First-principles data

Crystal, Symmetry, System, Method, Remark, Result
disilicon dinitride oxide, -, "nitrogen recoil atom, single 17.2 eV recoil event, 200-atom sinoite supercell with a > b > c at 0 K, struck atom 3-fold coordinated by Si, momentum along [0.34 0.45 -1], at 51° to the direction of a bonded atom, initial line of flight passing 1.3 Å from the Si atom 1.1 Å ahead", r²SCAN molecular dynamics, -, distance of the primary knock-on atom (PKA) from its initial position at 26.46 fs 2.28 Å; distance of the primary knock-on atom (PKA) from its initial position at 40.92 fs 2.73 Å; distance of the primary knock-on atom (PKA) from its initial position at 58.09 fs 3.01 Å; distance of the primary knock-on atom (PKA) from its initial position at 89.67 fs 3.49 Å; distance of the primary knock-on atom (PKA) from its initial position at 130.79 fs 3.86 Å; distance of the primary knock-on atom (PKA) from its initial position at 196.26 fs 3.40 Å
methylated a-SiO2 (SiOCH model) with 2.8 Si-CH3 and 1.4 OH per nm², -, "reaction APTES → C9H22NO3Si* + H* (by N-H scission, opening one of the surface's Si-O bonds; APTES = (3-aminopropyl)triethoxysilane), surface cell area 1.45 nm², p = 10 Pa", transition-state theory on rev-vdW-DF2//r²SCAN+rVV10, "this method missed its lab check on sticking probabilities; one patch of a glass that a learned potential made; the product can fall back, so it assumes a further step that takes 1 s; the slab may have a lower form; with estimated vibrations", "common logarithm of the net per-site reaction rate in s⁻¹ at 150 °C, competition from other reactions ignored -11.3; common logarithm of the net per-site reaction rate in s⁻¹ at 250 °C, competition from other reactions ignored -12.7; common logarithm of the net per-site reaction rate in s⁻¹ at 350 °C, competition from other reactions ignored -13.7; common logarithm of the net per-site reaction rate in s⁻¹ at 450 °C, competition from other reactions ignored -14.4"
polar o-HfO2 co-doped on the cation sublattice with Al (3.12%) and Ta (3.12%), -, "stress-free, single Hf30AlTaO64 special quasirandom structure, lowest-barrier path found without constraints for polarization reversal in 32 formula units", r²SCAN+rVV10, not checked against measurements, ferroelectric switching energy barrier 61.3 meV per formula unit
amorphous indium gallium zinc oxide with an atomic ratio of In:Ga:Zn = 1:3:2, -, "Ga atom (neighbours O at 1.87, 1.87, 1.92, 2.02 and 2.21 Å; nearest metal Zn at 2.91 Å; 2.2 Å from the defect) at interstitial H (charge 0; as H on metal; nearest metals Zn at 1.9 Å, In at 2.2 Å, Ga at 2.2 Å, Ga at 3.1 Å and Ga at 3.3 Å)", DFT (r2SCAN), a learned potential made the glass; the structure isn't a minimum in HSE06; this method's Ga and In couplings were 30 to 70% too small in two measured radicals; the isotropic part lacks core polarization; this form is never the stable one in HSE06, isotropic component of the ⁶⁹Ga hyperfine coupling tensor -115 MHz; smallest-magnitude ⁶⁹Ga A-tensor principal value -113 MHz; ⁶⁹Ga hyperfine principal value (intermediate in magnitude) -115 MHz; gallium-69 principal hyperfine parameter A of largest magnitude -117 MHz
the gas-phase reaction CH3N(CH3)CHO → CH3N(CH2)CHO + H, -, -, optB88-vdW//PBE0-D3(BJ), not checked against measurements, 298 K enthalpy of reaction 376.6 kJ mol⁻¹
dissociation step SiCl2OH(a) → SiCl2(a) + OH(a) on the Si-terminated (10-11) slab of hexagonal MoSi2, -, -, r²SCAN+rVV10//rev-vdW-DF2, not checked against measurements, ΔE of reaction with adsorbates at infinite separation -0.16 eV
amorphous indium gallium zinc oxide with an atomic ratio of In:Ga:Zn = 2:1:1, -, "O atom (bonded to 2 In and 1 Ga; 3.00 Å from the defect) at an O vacancy (charge 0; the missing O was bonded to 3 In and 1 Ga; nearest metals In at 1.8 Å, Ga at 1.9 Å, In at 2.6 Å, In at 3.4 Å and In at 3.6 Å)", HSE06 on r²SCAN geometries, such values missed their lab check; a learned potential made the glass, ¹⁷O C_Q 4.63 MHz
interstitial O in amorphous In-Ga oxide (In:Ga = 1:2), -, "at a site where it rests at charge 0 as a peroxide ion, with O bonded to Ga at 1.82 Å, and O bonded to Ga at 1.81 Å, Ga at 2.22 Å", HSE06 (relaxed in HSE06), "a learned potential made the glass; not checked against measurements, and a related check on crystals missed; the RPA puts such levels lower in energy; one site in one model; includes a lasting rearrangement of the glass", transition level ε(0/-2) measured down from the CBM 1.51 eV
amorphous Si3N4 with 4.3×10¹⁴ cm⁻² NH2 and 4.3×10¹⁴ cm⁻² NH, -, "HfI4 adsorbed on a full inhibitor layer of acetylacetone (enol) (bound by Hacac + NH2* → C5H7O2* + NH3; 3.4 per nm²), less one molecule per cell,, 1.16 nm² periodic slab model", transition-state theory on ωB97M-V//r²SCAN+rVV10, not checked against measurements; one patch of a glass that a learned potential made; the slab has a lower form; with estimated vibrations, k_B T² d ln k_des/dT for molecular desorption at 250 °C 1.69 eV; log10 of the rate coefficient for molecular desorption in s⁻¹ at 150 °C -2.0; log10 of the rate coefficient for molecular desorption in s⁻¹ at 250 °C 1.9; log10 of the rate coefficient for molecular desorption in s⁻¹ at 350 °C 4.5
bare Cu(111), -, "reaction [C4H9O3P]H* + Hf(NEtMe)4 → [C4H9O3P]Hf(NEtMe)3* + HNEtMe (Hf(NEtMe)4 = tetrakis(ethylmethylamido)hafnium) at a full inhibitor layer of butylphosphonic acid (bound by BuPO3H2 → PC4H10O3* + ½ H2; 5.4 per nm²), less one molecule per cell,, 1.48 nm² cell, gas at 10 Pa", transition-state theory on optB88-vdW//r²SCAN+rVV10, "not checked against measurements; a chelated product may be lower; a product has no bond to the surface, and might desorb; an unconfirmed saddle; the reference layer relaxed to a lower form; the separated products may be too high; with estimated vibrations", "common logarithm of the net per-site reaction rate in s⁻¹ at 150 °C, competition from other reactions ignored -14.3; common logarithm of the net per-site reaction rate in s⁻¹ at 250 °C, competition from other reactions ignored -12.7; common logarithm of the net per-site reaction rate in s⁻¹ at 350 °C, competition from other reactions ignored -11.5"
"clean Si(001)-2×1, with one Sn atom just under the site", -, "reaction PH3(g) → PH2* + H* (dissociative adsorption) at the two atoms of one dimer (bare Si and bare Si), 2.36 nm² cell", r²SCAN+rVV10, this method missed its lab check on barriers; the adsorbed state is at another site, activation barrier relative to the adsorbed state 0.75 eV
amorphous indium gallium zinc oxide with an atomic ratio of In:Ga:Zn = 4:2:3, -, "O atom (bonded to 1 In, 1 Ga and 1 Zn; 2.88 Å from the defect) at an O vacancy holding one H (charge +1; as H on metal; the missing O was bonded to 1 In, 1 Ga and 2 Zn; nearest metals Ga at 1.7 Å, Zn at 2.1 Å, In at 2.5 Å, Zn at 2.8 Å and Zn at 3.5 Å)", DFT (r2SCAN), such values missed their lab check; a learned potential made the glass, ¹⁷O C_Q 5.81 MHz; asymmetry η_Q of the quadrupole coupling tensor 0.39
amorphous In-Zn mixed oxide with a molar In-to-Zn ratio of 5:1, -, "O atom (neighbours Zn at 1.97 Å (which has 4 O), In at 2.15 Å (5 O), In at 2.19 Å (5 O), In at 2.34 Å (6 O); 2.63 Å from the defect) at an O vacancy holding two H (charge +1; as two H on metals; the missing O was bonded to 4 In and 1 Zn; nearest metals Zn at 1.9 Å, In at 2.4 Å, In at 2.6 Å, In at 2.8 Å and In at 2.8 Å)", HSE06 on r²SCAN geometries, a learned potential made the glass; the structure isn't a minimum in HSE06; this form is never the stable one in HSE06, isotropic component of the ¹⁷O hyperfine tensor -15.8 MHz; oxygen-17 principal hyperfine parameter A of smallest magnitude -4.8 MHz; intermediate-magnitude principal value of the ¹⁷O hyperfine tensor -5.0 MHz; largest-magnitude principal value of the ¹⁷O hyperfine tensor -37.7 MHz
"HfO2:Zr in the polar orthorhombic phase at 50% cation substitution, the dopants filling adjacent (010) cation planes in turn", -, "Hf16Zr16O64 cell at zero stress, coherent polarization reversal in which polar layers become spacers and vice versa", r²SCAN+rVV10, this method missed its lab check; another path to the same state is lower; real films switch at far lower fields, "forward intrinsic coercive field (maximum-slope estimate from the switching path) 17.4 MV/cm; ideal coercive field from the steepest point of the switching energy profile, backward 17.3 MV/cm"
CF3 adsorbed on amorphous HfO2 with 6.7 OH per nm², -, "coverage 0.84 per nm², intact", r²SCAN+rVV10, "not checked against measurements; one small patch, and a learned potential made the glass", "energy of adsorption, negative when adsorption is favorable -0.56 eV"
the gas-phase dissociative electron attachment e⁻ + C2F5COF → CF2CFO⁻ + CF3, -, parent molecule: pentafluoropropionyl fluoride, PBE0-D3(BJ)//ωB97X-D3(BJ), not checked against measurements, minimum energy thermochemically required for the reaction at 0 K 1.38 eV
[Hf(C10H12N2O8)(H2O)2](aq), -, "dodecahedral, singlet, ligand bound by 2 amine N and 4 carboxyl O; ligand, in any protonation state: ethylenediaminetetraacetate", ωB97M-V/SMD//B3LYP-D4 with no outer waters, -, E(HOMO) -10.386 eV; LUMO eigenvalue (state may have diffuse character) 0.604 eV; solvation energy from a continuum solvent model -233.0 kJ mol⁻¹; electric dipole moment (μ) 2.62 D
alpha-gallium nitride, -, "gallium-on-nitrogen antisite, total spin moment of 0 μB in the +4 charge state and 1 μB in the +3 charge state", r²SCAN + one-dimensional multiphonon theory with HSE06 coupling, "one charge is never the lowest (negative U); other routes probably dominate; the repulsion is overstated; depends on where the coupling is taken; such values missed their lab check badly, and real capture can be far faster", "direct multiphonon-emission cross section for valence-band hole capture at 300 K, q = +3 1.3e-22 cm²"
reaction CH3C(C)C(CH2)O* + O* → CH3C(C)C(CH)O* + OH* on the Ru(0001) surface, -, -, optB88-vdW//rev-vdW-DF2, the same calculation in rev-vdW-DF2 missed its lab check, activation energy relative to the separately adsorbed reactants 1.96 eV
4H-silicon carbide, P6_3mc, "defect pair of nitrogen at an interstitial site and nitrogen at an interstitial site, 4H polytype, charge +1, spin 1/2, about C1 symmetry, nucleus: N with 1 C at 1.39 Å and 2 Si at 1.67 to 1.73 Å, part of the defect, 2.14 Å from the atom with the most spin", DD-PBE0 on HSE06 geometries, this charge is never the stable one, isotropic ¹⁴N hfcc 5.07 MHz; dipolar hyperfine coupling T of ¹⁴N (A∥ = A_iso + 2T) 8.83 MHz; ¹⁴N quadrupole coupling constant e²qQ/h 2.24 MHz; net unpaired spin inside the atomic Voronoi polyhedron 0.159 electrons
ZrO2:Y (6.25 cat%) in the monoclinic P21/c phase with compensating V_O on 1.56% of sites, -, "no applied stress, one SQS realization with cell contents Zr30Y2O63", DFT (LDA), not checked against measurements, relative energy (polar Pca2_1 phase = 0) -29.2 meV per formula unit
the gas-phase dissociative electron attachment e⁻ + GaCl2(OH) → GaCl(OH) + Cl⁻, -, -, PBE0-D3(BJ)//ωB97X-D3(BJ), not checked against measurements, minimum energy thermochemically required for the reaction at 0 K 0.61 eV
gaseous CoCl2(py), -, name: dichloro(pyridine)cobalt, binary-encounter-Bethe (BEB) theory on Hartree-Fock orbitals with an ωB97M-V threshold, not checked against measurements; its ionization threshold is unsure; Hartree-Fock's electronic state may differ from DFT's, total electron-impact ionization cross section at 10 eV 0.0560 Å²; total electron-impact ionization cross section at 12 eV 0.551 Å²; total electron-impact ionization cross section at 15 eV 2.87 Å²; total electron-impact ionization cross section at 20 eV 6.92 Å²; total electron-impact ionization cross section at 30 eV 13.0 Å²; total electron-impact ionization cross section at 50 eV 18.5 Å²
dissociative electron attachment to gas-phase Sr(O2CH)2 forming O2CH⁻ and Sr(O2CH), -, -, CCSD(T)//ωB97X-D3(BJ), not checked against measurements, minimum energy thermochemically required for the reaction at 0 K 2.17 eV